First-principles data

According to GGA-PBE, TiWO4 [Cmmm] has an average volume per atom of 11.0 Å^3/atom.